crystal & system & theory & remark & result \\
\hline
Si-O bond breaking by HF$_2$⁻(aq) in SiO$_2$ modeled as a Si(OH)F$_2$-OSiH$_3$ cluster & explicit solvation by 6 further H2O, 1 mol dm⁻³ etchant, by an associative mechanism & r2SCAN-D4/SMD//B3LYP-D4 & this method missed its lab check; the change with temperature is unreliable & log10 of the Eyring rate per bond in s⁻¹ (80 °C, 1 mol/L of etchant) 7.7 \\
amorphous multicomponent oxide with In, Ga and Zn cations in a mole ratio of 1:1:4 & O atom (neighbours Zn at 1.93 Å (which has 4 O), Zn at 1.96 Å (4 O), Zn at 1.97 Å (4 O), Zn at 2.03 Å (4 O)), 1 eV broadening applied, energies calibrated with the experimental ZnO peak, for defect-free quenched realization 4 after reorganising to a lower-energy structure & r2SCAN with a full core hole & not checked against measurements; a learned potential made the glass & peak cross-section of the O K-edge absorption (1st of 3 peaks) 1.21 Mb; peak cross-section of the O K-edge absorption (2nd of 3 peaks) 0.53 Mb; peak cross-section of the O K-edge absorption (3rd of 3 peaks) 0.39 Mb \\